| crystal | symmetry | case | functional | remark | magnetic moment per atom [μ_B/atom] |
|---|---|---|---|---|---|
| CoCuO4 | I41md | - | PBEsol | - | 0.31 |
| Mn₂Fe₃Tl₄ | P3̄m1 | at 12 GPa | r2SCAN | - | 1.68 |
| Mn2Ga2Si | P-3m1 | spins alternating (11-20) planes | PBEsol | - | 0.00 |
| Cr2P | Pnma | - | rev-vdW-DF2 | - | 0.32 |
| wolframite-type NiMoO₄ | P2/c | - | r2SCAN | - | 0.33 |
| Ni₄Pd₃ | I4/mmm | on the lattice of Ni4Ag3 | LDA | - | 0.49 |
| AcMnTeO₆ | P3̄1m | - | HSE06 | not the ground state | 0.33 |
| CaEu₂Al₆Ge₆ | P3̄1m | -4.5% biaxial strain in the (0001) plane | optPBE-vdW | - | 0.93 |